According to transition-state theory on r2SCAN+rVV10, the reaction O-[C3H9Si]* + Ru(EtCp)(dmpd) → O-Ru(EtCp)* + [C3H9Si]dmpd (Ru(EtCp)(dmpd) = (2,4-dimethylpentadienyl)(ethylcyclopentadienyl)ruthenium) at a full inhibitor layer of (dimethylamino)trimethylsilane (bound by SiMe3(NMe2) + H* → SiC3H9* + C2H7N; 2.8 per nm²) on amorphous SiO₂ surface with an OH density of 4.1 nm⁻² (surface cell area 1.45 nm², p = 10 Pa) (remark: not checked against measurements; from a constrained structure, not a true saddle; one patch of a glass that a learned potential made; the final products' energy is unknown; the slab has a lower form; with estimated vibrations) has a log10 of the net rate per site in s⁻¹, ignoring competing reactions (150 °C) of -42.6, a log10 of the net rate per site in s⁻¹, ignoring competing reactions (250 °C) of -34.8 and a log10 of the net rate per site in s⁻¹, ignoring competing reactions (350 °C) of -29.5. According to transition-state theory on optB88-vdW//r2SCAN+rVV10, the reaction [C5H4N]* + Hf(NMe2)4 → NMe2* + [C5H4N]Hf(NMe2)3* (Hf(NMe2)4 = tetrakis(dimethylamido)hafnium) at a full inhibitor layer of pyridine (bound by pyridine → C5H4N* + ½ H2; 4.7 per nm²), less one molecule per cell, on W (110), bare (surface cell area 1.48 nm², p = 10 Pa) (remark: not checked against measurements; from a constrained structure, not a true saddle; the product can fall back, so it assumes a further step that takes 1 s; the true top may be higher; with estimated vibrations) has a log10 of the net rate per site in s⁻¹, ignoring competing reactions (150 °C) of -18.0, a log10 of the net rate per site in s⁻¹, ignoring competing reactions (250 °C) of -18.4 and a log10 of the net rate per site in s⁻¹, ignoring competing reactions (350 °C) of -18.6. According to transition-state theory on optB88-vdW//r2SCAN+rVV10, the reaction O-H* + RuO4 → O* and (RuO4·H)* on TiN(111), with a full layer of O in the places of the next N, and H on one O in three (0.93 nm² cell, gas at 10 Pa) (remark: r2SCAN+rVV10 missed its lab check on sticking probabilities; includes a rearrangement of the surface) has a log10 of the net rate per site in s⁻¹, ignoring competing reactions (150 °C) of 4.3, a log10 of the net rate per site in s⁻¹, ignoring competing reactions (250 °C) of 4.3, a log10 of the net rate per site in s⁻¹, ignoring competing reactions (350 °C) of 4.2 and a log10 of the net rate per site in s⁻¹, ignoring competing reactions (450 °C) of 4.2. At the transition-state theory on r2SCAN+rVV10 level, the reaction O-H* + HfCp2Cl2 → O-Hf(C5H5)Cl2* + CpH (HfCp2Cl2 = dichlorobis(cyclopentadienyl)hafnium) on amorphous HfO2 with 6.7 OH per nm² (1.19 nm² cell, gas at 10 Pa) (remark: this method missed its lab check on sticking probabilities; one patch of a glass that a learned potential made; with estimated vibrations) shows a log10 of the net rate per site in s⁻¹, ignoring competing reactions (150 °C) of 3.7, a log10 of the net rate per site in s⁻¹, ignoring competing reactions (250 °C) of 3.6, a log10 of the net rate per site in s⁻¹, ignoring competing reactions (350 °C) of 2.8 and a log10 of the net rate per site in s⁻¹, ignoring competing reactions (450 °C) of 2.1. According to transition-state theory on ωB97M-V//r2SCAN+rVV10, the reaction aniline → NHPh* + H* (by N-H scission, opening one of the surface's Si-Si bonds) on 2×1 reconstruction of Si(100) with one OH and one H coadsorbed on each dimer and OH at the same end of every dimer in a row (surface cell area 1.18 nm², p = 10 Pa) (remark: r2SCAN+rVV10 missed its lab check on sticking probabilities; the product can fall back, so it assumes a further step that takes 1 s; the saddle covers only part of the step) has a log10 of the net rate per site in s⁻¹, ignoring competing reactions (150 °C) of -6.3, a log10 of the net rate per site in s⁻¹, ignoring competing reactions (250 °C) of -5.3, a log10 of the net rate per site in s⁻¹, ignoring competing reactions (350 °C) of -5.6 and a log10 of the net rate per site in s⁻¹, ignoring competing reactions (450 °C) of -6.6. According to transition-state theory on rev-vdW-DF2//r2SCAN+rVV10, the reaction [C2H3O2]* + HfCpCl3 → Cl* + [C2H3O2]Hf(C5H5)Cl2 (HfCpCl3 = trichloro(cyclopentadienyl)hafnium) at a full inhibitor layer of acetic acid (bound by AcOH + NH2* → C2H3O2* + NH3; 4.3 per nm²), less one molecule per cell, on a-Si₃N₄ surface bearing 4.3 NH₂ groups and 4.3 NH groups per nm² (surface cell area 1.16 nm², p = 10 Pa) (remark: not checked against measurements; its edge-sharing tetrahedra may be unusually reactive; one patch of a glass that a learned potential made; the slab has a lower form; with estimated vibrations) has a log10 of the net rate per site in s⁻¹, ignoring competing reactions (150 °C) of -11.6, a log10 of the net rate per site in s⁻¹, ignoring competing reactions (250 °C) of -9.9 and a log10 of the net rate per site in s⁻¹, ignoring competing reactions (350 °C) of -8.7. At the transition-state theory on optB88-vdW//r2SCAN+rVV10 level, the reaction CoCp(CO)2 → Co(C5H5)(CO)* + CO (CoCp(CO)2 = dicarbonyl(cyclopentadienyl)cobalt) on amorphous Al₂O₃ surface with an OH density of 7.2 nm⁻² (surface cell area 1.11 nm², p = 10 Pa) (remark: r2SCAN+rVV10 missed its lab check on sticking probabilities; includes a surface proton's move; one patch of a glass that a learned potential made; the slab has a lower form; with estimated vibrations) shows a log10 of the net rate per site in s⁻¹, ignoring competing reactions (150 °C) of -8.0, a log10 of the net rate per site in s⁻¹, ignoring competing reactions (250 °C) of -6.5, a log10 of the net rate per site in s⁻¹, ignoring competing reactions (350 °C) of -5.5 and a log10 of the net rate per site in s⁻¹, ignoring competing reactions (450 °C) of -4.7. At the transition-state theory on optB88-vdW//r2SCAN+rVV10 level, the reaction [C4H9S]* + HfCl4 → Cl* + [C4H9S]HfCl3* at a full inhibitor layer of butanethiol (bound by BuSH → C4H9S* + ½ H2; 5.9 per nm²), less one molecule per cell, on Mo (110), bare (surface cell area 1.54 nm², p = 10 Pa) (remark: not checked against measurements; from a constrained structure, not a true saddle; the separated products may be too high; the top may be a constrained point on the way into the layer; with estimated vibrations) shows a log10 of the net rate per site in s⁻¹, ignoring competing reactions (150 °C) of -15.4, a log10 of the net rate per site in s⁻¹, ignoring competing reactions (250 °C) of -12.5 and a log10 of the net rate per site in s⁻¹, ignoring competing reactions (350 °C) of -10.4. According to transition-state theory on optB88-vdW//r2SCAN+rVV10, the reaction [C4H9S]* + HfCpCl3 → Cl* + [C4H9S]Hf(C5H5)Cl2 (HfCpCl3 = trichloro(cyclopentadienyl)hafnium) at a full inhibitor layer of butanethiol (bound by BuSH → C4H9S* + ½ H2; 6.1 per nm²), less one molecule per cell, on bare Cu(111) (1.48 nm² cell, gas at 10 Pa) (remark: not checked against measurements; from a constrained structure, not a true saddle; the top may be a constrained point on the way into the layer; with estimated vibrations) has a log10 of the net rate per site in s⁻¹, ignoring competing reactions (150 °C) of -17.5, a log10 of the net rate per site in s⁻¹, ignoring competing reactions (250 °C) of -14.4 and a log10 of the net rate per site in s⁻¹, ignoring competing reactions (350 °C) of -12.3. According to transition-state theory on r2SCAN+rVV10, the reaction HfCl4 → HfCl3* + Cl* at a full inhibitor layer of 1,3-dimethylimidazol-2-ylidene (bound by IMe → C5H7N2* + ½ H2; 3.8 per nm²) on Ru (0001), bare (surface cell area 1.57 nm², p = 10 Pa) (remark: not checked against measurements; an unconfirmed saddle; the product can fall back, so it assumes a further step that takes 1 s; with estimated vibrations) has a log10 of the net rate per site in s⁻¹, ignoring competing reactions (150 °C) of -21.2, a log10 of the net rate per site in s⁻¹, ignoring competing reactions (250 °C) of -19.6 and a log10 of the net rate per site in s⁻¹, ignoring competing reactions (350 °C) of -18.6. According to transition-state theory on r2SCAN+rVV10, the reaction [C5H7O2]* + HfCl4 → Cl* + [C5H7O2]HfCl3* at a full inhibitor layer of acetylacetone (enol) (bound by Hacac → C5H7O2* + ½ H2; 2.7 per nm²) on Co (0001), bare (surface cell area 1.47 nm², p = 10 Pa) (remark: not checked against measurements; from a constrained structure, not a true saddle; the product can fall back, so it assumes a further step that takes 1 s; with estimated vibrations) has a log10 of the net rate per site in s⁻¹, ignoring competing reactions (150 °C) of -0.2, a log10 of the net rate per site in s⁻¹, ignoring competing reactions (250 °C) of -2.5 and a log10 of the net rate per site in s⁻¹, ignoring competing reactions (350 °C) of -4.1.